First-principles data

Q: What does r2SCAN give for RuAl (space group Pm-3m) (in shear on (123) along [-1-11], other stresses relaxed)?
A: The shear modulus (at small strain) is 103 GPa.

Task: estimate the r2SCAN result for titanium (Ti) (space group P63/mmc, hexagonal) ((0001)[1-100] shear loading, all other σij = 0) (remark: in r2SCAN the structure is unstable, or nearly so, even before it's strained).
Answer: shear modulus (at small strain) 53 GPa

Task: estimate the r2SCAN result for Ge (space group Fd-3m) (in shear on (110) along [001], other stresses relaxed).
Answer: shear modulus (at small strain) 67 GPa

Q: What does r2SCAN give for Ru (space group P63/mmc) (in shear on (11-22) along [11-2-3], other stresses relaxed)?
A: The shear modulus (at small strain) is 220 GPa.

Q: What does r2SCAN give for AlN (space group P63mc) (wurtzite structure, in shear on (10-10) along [-12-10], other stresses relaxed)?
A: The shear modulus (at small strain) is 136 GPa.

Task: estimate the r2SCAN result for silicon carbide (SiC) (space group F-43m, cubic) ((111)[-1-12] shear loading, all other σij = 0).
Answer: shear modulus (at small strain) 166 GPa

Task: estimate the r2SCAN result for lithium tantalate (LiTaO3) (space group R3c, rhombohedral) (LiNbO3 prototype, fully relaxed shear in the (01-12)[0-111] slip system).
Answer: shear modulus (at small strain) 87 GPa

Task: estimate the r2SCAN result for carbon (C) (space group Fd-3m, cubic) ((111)[-1-12] shear loading, all other σij = 0).
Answer: shear modulus (at small strain) 525 GPa

Task: estimate the r2SCAN result for Si3N4 (space group P63/m) (β-Si3N4-type structure, in shear on (01-10) along [0001], other stresses relaxed).
Answer: shear modulus (at small strain) 110 GPa

Q: What does r2SCAN give for rhodium (Rh) (space group Fm-3m, cubic) ((001)[100] shear loading, all other σij = 0)?
A: The shear modulus (at small strain) is 198 GPa.

Task: estimate the r2SCAN result for iridium (Ir) (space group Fm-3m, cubic) ((110)[1-10] shear loading, all other σij = 0).
Answer: shear modulus (at small strain) 192 GPa

Q: What does r2SCAN give for TaN (space group P-6m2) (WC-type structure, in shear on (0001) along [1-100], other stresses relaxed)?
A: The shear modulus (at small strain) is 251 GPa.

Task: estimate the r2SCAN result for AlAs (space group F-43m) (in shear on (111) along [11-2], other stresses relaxed).
Answer: shear modulus (at small strain) 36 GPa

Q: What does PBEsol give for iron (Fe) (space group Im-3m, cubic) ((110)[1-10] shear loading, all other σij = 0)?
A: The shear modulus (at small strain) is 77 GPa.

Task: estimate the r2SCAN result for lithium niobate (LiNbO3) (space group R3c, rhombohedral) (LiNbO3 prototype, fully relaxed shear in the (0001)[1-100] slip system).
Answer: shear modulus (at small strain) 59 GPa

Task: estimate the r2SCAN result for WC (space group P-6m2) (WC-type structure, in shear on (10-10) along [-12-10], other stresses relaxed).
Answer: shear modulus (at small strain) 247 GPa

Q: What does r2SCAN give for zinc oxide (ZnO) (space group P63mc, hexagonal) (B4 structure, fully relaxed (pure) shear in the (11-22)[-1-123] system)?
A: The shear modulus (at small strain) is 48 GPa.

Q: What does r2SCAN give for Al2O3 (space group R-3c) (corundum-type structure, in shear on (01-12) along [0-111], other stresses relaxed)?
A: The shear modulus (at small strain) is 193 GPa.

Task: estimate the r2SCAN result for gold (Au) (space group Fm-3m, cubic) ((001)[100] shear loading, all other σij = 0).
Answer: shear modulus (at small strain) 23.7 GPa

Task: estimate the r2SCAN result for zirconium diboride (ZrB2) (space group P6/mmm, hexagonal) (AlB2 prototype, fully relaxed shear in the (11-22)[11-2-3] slip system).
Answer: shear modulus (at small strain) 188 GPa

Q: What does r2SCAN give for niobium nitride (NbN) (space group Fm-3m, cubic) ((110)[1-10] shear loading, all other σij = 0) (remark: in r2SCAN the structure is unstable, or nearly so, even before it's strained)?
A: The shear modulus (at small strain) is 278 GPa.

Task: estimate the r2SCAN result for tungsten disilicide (WSi2) (space group I4/mmm, tetragonal) (C11b-type, sheared along [100] on the (001) plane, remaining stresses relaxed to zero).
Answer: shear modulus (at small strain) 221 GPa